DFT results

bilayer of boron phosphide on MoSSe (Se-Mo-S from the bottom) in AbA Ca stacking, sites lettered from the bottom, anions in capitals, strained to a common lattice by optB86b-vdW (remark: not checked against measurements) => dipole potential step (upper vacuum relative to lower vacuum) -525.6 mV, interlayer breathing mode frequency in the rigid-layer approximation 52.6 cm⁻¹
a bilayer of PtSSe (S-Pt-Se from the bottom) on PtSSe (Se-Pt-S from the bottom) in AcB CaB stacking, sites lettered from the bottom, anions in capitals by rev-vdW-DF2 (remark: not checked against measurements) => dipole potential step (upper vacuum relative to lower vacuum) -99.5 mV, interlayer shear mode frequency in the rigid-layer approximation 19.5 cm⁻¹, interlayer breathing mode frequency in the rigid-layer approximation 30.2 cm⁻¹, ΔV (electrostatic potential averaged over atomic sites, top layer − bottom layer) -88.5 mV
3-layer stack of α-In2Se3-type In2S3 (fourfold side down) in AbBcA BcCaB CaAbC stacking, sites lettered from the bottom, anions in capitals by LDA (remark: not checked against measurements; rough, as the gap is nearly or fully closed) => dipole potential step (upper vacuum relative to lower vacuum) -2932.7 mV, 2D sheet polarization normal to the plane (positive toward the top) -25.967 pC/m
ZrSSe (S-Zr-Se from the bottom) on PtSe$_{2}$ bilayer midway between AbC AbC and AbC BcA stacking, sites lettered from the bottom, anions in capitals, strained to a common lattice by optB86b-vdW (remark: not checked against measurements) => dipole potential step (upper vacuum relative to lower vacuum) -90.3 mV
bilayer of GaSe-type Ga2SeTe (Te-Ga-Ga-Se from the bottom) on ZrSe2 in AbC AccA stacking, sites lettered from the bottom, anions in capitals, strained to a common lattice by HSE06-D3(BJ) on r2SCAN+rVV10 geometries (remark: not checked against measurements) => dipole potential step (upper vacuum relative to lower vacuum) -239.3 mV
bilayer of GaSe-type GaInS2 (S-In-Ga-S from the bottom) on PtSe2 in AbC BccB stacking, sites lettered from the bottom, anions in capitals, strained to a common lattice by rev-vdW-DF2 (remark: not checked against measurements) => dipole potential step (upper vacuum relative to lower vacuum) 337.2 mV, interlayer shear mode frequency in the rigid-layer approximation 13.3 cm⁻¹, interlayer breathing mode frequency in the rigid-layer approximation 27.3 cm⁻¹
bilayer of GaSe-type Ga2SSe (Se-Ga-Ga-S from the bottom) on SnS2 in AbC CbbC stacking, sites lettered from the bottom, anions in capitals, strained to a common lattice by optB86b-vdW (remark: not checked against measurements) => dipole potential step (upper vacuum relative to lower vacuum) -218.3 mV
AbA/BcB/AbA/CaC/AbA-stacked 5-layer MoSe$_{2}$, sites lettered from the bottom, anions in capitals by HSE06-D3(BJ) on r2SCAN+rVV10 geometries (remark: not checked against measurements) => dipole potential step (upper vacuum relative to lower vacuum) 1.3 mV, 2D sheet polarization normal to the plane (positive toward the top) 0.012 pC/m
antiparallel bilayer of CdI2-type ZnCl2 on PtS2 midway between AbC AcB and AbC BaC stacking, sites lettered from the bottom, anions in capitals, strained to a common lattice by HSE06-D3(BJ) on r2SCAN+rVV10 geometries (remark: not checked against measurements) => dipole potential step (upper vacuum relative to lower vacuum) 106.3 mV
bilayer of HfSSe (S-Hf-Se from the bottom) midway between AbC AbC and AbC BcA stacking, sites lettered from the bottom, anions in capitals by HSE06-D3(BJ) on r2SCAN+rVV10 geometries (remark: not checked against measurements) => dipole potential step (upper vacuum relative to lower vacuum) -85.1 mV
PtSe$_{2}$/MgCl$_{2}$ heterostructure (PtSe$_{2}$ bottom, MgCl$_{2}$ top), layers parallel, midway between AbC AbC and AbC BcA stacking, sites lettered from the bottom, anions in capitals, strained to a common lattice by optB86b-vdW (remark: not checked against measurements) => dipole potential step (upper vacuum relative to lower vacuum) 173.4 mV
180°-rotated stack of monolayer MgCl$_{2}$ on monolayer SnS$_{2}$ with AbC CbA registry, sites lettered from the bottom, anions in capitals, strained to a common lattice by HSE06-D3(BJ) on r2SCAN+rVV10 geometries (remark: not checked against measurements) => dipole potential step (upper vacuum relative to lower vacuum) 31.7 mV
bilayer GaSe-type Ga$_{2}$SSe, AbbA BccB stacking, top layer flipped relative to the bottom one so that S faces S, top layer S-Ga-Ga-Se from the bottom, sites lettered from the bottom, anions in capitals by rev-vdW-DF2 (remark: not checked against measurements) => dipole potential step (upper vacuum relative to lower vacuum) -8.7 mV, interlayer shear mode frequency in the rigid-layer approximation 15.3 cm⁻¹, interlayer breathing mode frequency in the rigid-layer approximation 27.2 cm⁻¹, ΔV (electrostatic potential averaged over atomic sites, top layer − bottom layer) -9.4 mV
a 6-layer stack of MoS2 in AbA BcB CaC AbA CaC AbA stacking, sites lettered from the bottom, anions in capitals by HSE06-D3(BJ) on r2SCAN+rVV10 geometries (remark: not checked against measurements) => dipole potential step (upper vacuum relative to lower vacuum) -153.0 mV, 2D sheet polarization normal to the plane (positive toward the top) -1.355 pC/m
ZrSe$_{2}$/CdCl$_{2}$ heterostructure (ZrSe$_{2}$ bottom, CdCl$_{2}$ top), layers parallel, midway between AbC AbC and AbC BcA stacking, sites lettered from the bottom, anions in capitals, strained to a common lattice by HSE06-D3(BJ) on r2SCAN+rVV10 geometries (remark: not checked against measurements) => dipole potential step (upper vacuum relative to lower vacuum) 46.9 mV
bilayer of GaSe-type Ga2SSe (Se-Ga-Ga-S from the bottom) on PtSe2 in AbC BccB stacking, sites lettered from the bottom, anions in capitals, strained to a common lattice by rev-vdW-DF2 (remark: not checked against measurements) => dipole potential step (upper vacuum relative to lower vacuum) -129.3 mV, interlayer shear mode frequency in the rigid-layer approximation 13.3 cm⁻¹, interlayer breathing mode frequency in the rigid-layer approximation 26.8 cm⁻¹
bilayer of GaSe-type In2SeTe (Se-In-In-Te from the bottom) in AbbA AbbA stacking, sites lettered from the bottom, anions in capitals by rev-vdW-DF2 (remark: not checked against measurements) => dipole potential step (upper vacuum relative to lower vacuum) 597.2 mV
antiparallel bilayer of H-WTe2 on PtS2 in AbC AcA stacking, sites lettered from the bottom, anions in capitals, strained to a common lattice by optB86b-vdW (remark: not checked against measurements) => dipole potential step (upper vacuum relative to lower vacuum) 502.1 mV, interlayer shear mode frequency in the rigid-layer approximation 20.5 cm⁻¹, interlayer breathing mode frequency in the rigid-layer approximation 26.9 cm⁻¹
bilayer with ZrS$_{2}$ below and PtSSe above, AbC BaC stacking, PtSSe layered Se-Pt-S from the bottom, sites lettered from the bottom, anions in capitals, strained to a common lattice by rev-vdW-DF2 (remark: not checked against measurements) => dipole potential step (upper vacuum relative to lower vacuum) -782.2 mV, interlayer shear mode frequency in the rigid-layer approximation 12.8 cm⁻¹, interlayer breathing mode frequency in the rigid-layer approximation 31.5 cm⁻¹
top-layer SnSSe (Se-Sn-S from the bottom) over bottom-layer GaSe, AbbA CbA stacking, sites lettered from the bottom, anions in capitals, strained to a common lattice by HSE06-D3(BJ) on r2SCAN+rVV10 geometries (remark: not checked against measurements) => dipole potential step (upper vacuum relative to lower vacuum) -335.5 mV
bilayer of MoSiGeN4 (N-Si-N-Mo-N-Ge-N from the bottom) on WSi2N4 in AbBcBbA BcCaCcB stacking, sites lettered from the bottom, anions in capitals, strained to a common lattice by HSE06-D3(BJ) on r2SCAN+rVV10 geometries (remark: not checked against measurements) => dipole potential step (upper vacuum relative to lower vacuum) -442.8 mV
bilayer of GaSe-type Ga2SeTe (Te-Ga-Ga-Se from the bottom) on SnSe2 in AbC CaaC stacking, sites lettered from the bottom, anions in capitals, strained to a common lattice by optB86b-vdW (remark: not checked against measurements; rough, as the gap is nearly or fully closed) => dipole potential step (upper vacuum relative to lower vacuum) 133.4 mV
bilayer of WSiGeN4 (N-Si-N-W-N-Ge-N from the bottom) on WSi2N4 midway between AbBcBbA BcCaCcB and AbBcBbA CaAbAaC stacking, sites lettered from the bottom, anions in capitals, strained to a common lattice by HSE06-D3(BJ) on r2SCAN+rVV10 geometries (remark: not checked against measurements) => dipole potential step (upper vacuum relative to lower vacuum) -558.5 mV
bilayer of α-In2Se3-type Ga2Te3 (fourfold side down) midway between AbBcA BcCaB and AbBcA CaAbC stacking, sites lettered from the bottom, anions in capitals by optB86b-vdW (remark: not checked against measurements; rough, as the gap is nearly or fully closed; a layer's own planes slip at some shifts, so it may keep its form only by symmetry) => dipole potential step (upper vacuum relative to lower vacuum) -846.0 mV
bilayer of GaSe-type GaInS2 (S-Ga-In-S from the bottom) on GaSe in AbbA BaaB stacking, sites lettered from the bottom, anions in capitals, strained to a common lattice by HSE06-D3(BJ) on r2SCAN+rVV10 geometries (remark: not checked against measurements) => dipole potential step (upper vacuum relative to lower vacuum) -416.9 mV
bilayer of H-WSeTe (Se-W-Te from the bottom) in AbA AbA stacking, sites lettered from the bottom, anions in capitals by optB86b-vdW (remark: not checked against measurements) => dipole potential step (upper vacuum relative to lower vacuum) 1272.3 mV
a bilayer of ZrSSe (S-Zr-Se from the bottom) in AbC BaC stacking, sites lettered from the bottom, anions in capitals by HSE06-D3(BJ) on r2SCAN+rVV10 geometries (remark: not checked against measurements) => dipole potential step (upper vacuum relative to lower vacuum) -142.2 mV
a bilayer of GaSe-type Ga2SSe (S-Ga-Ga-Se from the bottom) on GaSe midway between AbbA BaaB and AbbA CbbC stacking, sites lettered from the bottom, anions in capitals, strained to a common lattice by HSE06-D3(BJ) on r2SCAN+rVV10 geometries (remark: not checked against measurements) => dipole potential step (upper vacuum relative to lower vacuum) 215.4 mV
bilayer with SnSe$_{2}$ below and ZrSSe above, AbC BaC stacking, ZrSSe layered Se-Zr-S from the bottom, sites lettered from the bottom, anions in capitals, strained to a common lattice by rev-vdW-DF2 (remark: not checked against measurements) => dipole potential step (upper vacuum relative to lower vacuum) -36.0 mV, interlayer shear mode frequency in the rigid-layer approximation 16.3 cm⁻¹, interlayer breathing mode frequency in the rigid-layer approximation 31.4 cm⁻¹
PtSSe (Se-Pt-S from the bottom) on HfS$_{2}$ bilayer in AbC BcA stacking, sites lettered from the bottom, anions in capitals, strained to a common lattice by HSE06-D3(BJ) on r2SCAN+rVV10 geometries (remark: not checked against measurements) => dipole potential step (upper vacuum relative to lower vacuum) -771.9 mV
antiparallel bilayer MgCl$_{2}$ with AbC AcB stacking, sites lettered from the bottom, anions in capitals by r2SCAN+rVV10 (remark: not checked against measurements) => dipole potential step (upper vacuum relative to lower vacuum) -10.0 mV, ΔV (electrostatic potential averaged over atomic sites, top layer − bottom layer) -9.9 mV, areal density of electrons transferred from the bottom to the top layer 0.15 ×10¹² cm⁻²
a bilayer of H-MoSeTe (Se-Mo-Te from the bottom) in AbA BaB stacking, sites lettered from the bottom, anions in capitals by rev-vdW-DF2 (remark: not checked against measurements) => dipole potential step (upper vacuum relative to lower vacuum) 1288.8 mV, interlayer shear mode frequency in the rigid-layer approximation 17.7 cm⁻¹, interlayer breathing mode frequency in the rigid-layer approximation 29.0 cm⁻¹